Relaxed structures from a DFT study of gaseous Sc(OAc)3; name: tris(acetato)scandium

They can include metastable forms and fragments. An ion may have rearranged or come apart. Learned potentials proposed many of the starting structures.

The neutral form of Sc(OAc)3 (6 C, 9 H, 6 O and 1 Sc atoms, singlet), relaxed in ωB97X-D3(BJ):
22
pbc="F F F"
Sc -0.006 -0.015 0.028
O -1.704 0.87 0.958
C -1.306 2.019 0.574
C -2.111 3.25 0.872
O -0.224 2.097 -0.095
H -2.773 3.435 0.011
H -2.731 3.098 1.764
H -1.449 4.118 0.988
O 1.265 -0.352 -1.642
C 0.253 -0.699 -2.337
C 0.413 -1.068 -3.783
O -0.895 -0.696 -1.784
H 0.445 -0.134 -4.367
H -0.436 -1.672 -4.124
H 1.365 -1.594 -3.935
O 1.412 -0.155 1.605
C 1.035 -1.352 1.831
C 1.699 -2.173 2.897
O 0.104 -1.843 1.111
H 2.01 -1.531 3.731
H 2.602 -2.627 2.459
H 1.032 -2.975 3.237

The cation of Sc(OAc)3 (6 C, 9 H, 6 O and 1 Sc atoms, charge +1, doublet), relaxed in ωB97X-D3(BJ):
22
pbc="F F F"
Sc 0 0.201 -0.451
O -1.587 0.42 0.928
C -1.628 1.659 0.623
C -2.654 2.584 1.179
O -0.749 2.077 -0.226
H -3.458 2.675 0.43
H -3.079 2.179 2.105
H -2.223 3.582 1.329
O 1.152 0.155 -2.192
C 0.286 -0.63 -2.705
C 0.383 -1.115 -4.109
O -0.71 -0.964 -1.952
H 1.422 -1.078 -4.458
H -0.223 -0.439 -4.734
H -0.041 -2.124 -4.193
O 1.246 -0.636 1.023
C 1.254 -0.92 2.235
C 2.376 -1.624 2.934
O 0.268 -0.617 3
H 3.286 -1.024 2.783
H 2.5 -2.604 2.446
H 2.18 -1.758 4.006

The anion of Sc(OAc)3 (6 C, 9 H, 6 O and 1 Sc atoms, charge -1, doublet), relaxed in ωB97X-D3(BJ):
22
pbc="F F F"
Sc 0.066 -0.358 -0.263
O -1.648 0.564 0.938
C -1.32 1.686 0.463
C -2.056 2.94 0.893
O -0.357 1.794 -0.359
H -3.026 2.687 1.341
H -1.439 3.461 1.643
H -2.185 3.614 0.035
O 1.322 -0.681 -1.756
C 0.288 -1.189 -2.504
C 0.177 -0.671 -3.915
O -0.879 -1.212 -1.778
H -0.083 0.411 -3.911
H -0.613 -1.21 -4.462
H 1.135 -0.79 -4.446
O 1.474 -0.072 1.518
C 1.165 -1.236 1.893
C 1.789 -1.827 3.141
O 0.346 -1.944 1.227
H 2.269 -1.046 3.745
H 2.549 -2.563 2.832
H 1.026 -2.359 3.726

The neutral form of Sc(OAc)2 (4 C, 6 H, 4 O and 1 Sc atoms, doublet), relaxed in ωB97X-D3(BJ):
15
pbc="F F F"
Sc 0 0.047 -0.032
O -0.327 -1.123 -1.809
C -1.585 -1.027 -1.623
C -2.539 -1.7 -2.571
O -2.029 -0.383 -0.616
H -2.684 -2.736 -2.223
H -2.113 -1.735 -3.582
H -3.512 -1.193 -2.563
O 2.021 0.446 0.59
C 1.57 1.079 1.603
C 2.532 1.686 2.586
O 0.312 1.181 1.777
H 3.078 0.872 3.088
H 2.002 2.293 3.33
H 3.272 2.293 2.045

The cation of Sc(OAc)2 (4 C, 6 H, 4 O and 1 Sc atoms, charge +1, singlet), relaxed in ωB97X-D3(BJ):
15
pbc="F F F"
Sc -0.025 -0.029 0.049
O -0.225 -1.213 -1.576
C -1.509 -1.159 -1.439
C -2.428 -1.834 -2.387
O -1.941 -0.457 -0.446
H -3.378 -2.076 -1.893
H -1.948 -2.722 -2.818
H -2.635 -1.122 -3.205
O 1.097 -0.076 1.735
C 1.477 1.133 1.492
C 2.435 1.848 2.369
O 0.995 1.672 0.421
H 2.357 1.481 3.4
H 2.278 2.932 2.302
H 3.45 1.623 1.997

The anion of Sc(OAc)2 (4 C, 6 H, 4 O and 1 Sc atoms, charge -1, singlet), relaxed in ωB97X-D3(BJ):
15
pbc="F F F"
Sc -0.026 0.064 -0.017
O -0.364 -1.083 -1.857
C -1.613 -1.037 -1.636
C -2.558 -1.736 -2.591
O -2.08 -0.448 -0.614
H -2.618 -2.796 -2.294
H -2.167 -1.688 -3.617
H -3.563 -1.297 -2.532
O 2.04 0.525 0.57
C 1.595 1.11 1.605
C 2.572 1.708 2.597
O 0.35 1.176 1.84
H 2.835 0.926 3.327
H 2.107 2.546 3.135
H 3.49 2.029 2.085
